r²SCAN predicts that Ta4ReWMnCr (Pmm2) (1 + 1 superlattice) has a heat of formation of -0.14 eV atom⁻¹.

GGA-PBEsol predicts that PtAg3 (Pm-3m) has a calculated energy band gap of 0.00 eV.

PBEsol+SOC predicts that ErIrSi3 (I4mm) has a net magnetization of 0.48 μB per atom.

MACE-MPA-0 (machine-learned potential) gives tetragonal La-Y-Co-Bi compound LaYCo2Bi4 (P4mm, no. 99) (superlattice, 1/1 stacking) a highest Γ-point phonon frequency of the simulation cell of 157.5 cm^-1.

MACE-MPA-0+D3(BJ) (machine-learned potential) predicts that BaSrCaSnO (Pmmm) (1 + 1 superlattice) has a ΘD (elastic) of 284.1 K.

r²SCAN predicts that AgNiIn2 (P-6m2) has a ρ of 8.978 g cm⁻³, an avg. NN distance rNN of 2.727 angstrom, a lattice parameter a of 3.137 angstrom, a unit cell dimension c of 8.596 angstrom and an average distance between Ni and its 6 nearest neighbours of 2.639 angstrom.

PET-OMAD-S (machine-learned potential) gives rhombohedral Sc2TeSe (R3m, no. 160) a bulk modulus B0 of 77 GPa.

HSE06 predicts that MgGeSbAs (I212121) (3 + 3 superlattice) has an average distance between Sb and its 4 nearest neighbours of 2.704 angstrom.

GGA-PBEsol gives tetragonal Li-Au-Ni compound Li2Au2Ni (P4/mmm, no. 123) (superlattice, 1/1 stacking) a heat of formation of -0.24 eV atom⁻¹.

r²SCAN predicts that tetragonal Zr-Cu-Au-In compound Zr3CuAuIn (P4/mmm, no. 123) (superlattice, 1/1 stacking) has a density of states within about 0.4 eV of the Fermi energy of 0.875 states/eV per atom.

r2SCAN+SOC predicts that Ti6AlSn (P-6m2) (1 + 1 superlattice) has a density of states within about 0.4 eV of the Fermi energy of 0.980 states/eV per atom.

r2SCANh predicts that antiperovskite Ba3SnO (Pm-3m) has a calculated energy band gap of 0.20 eV.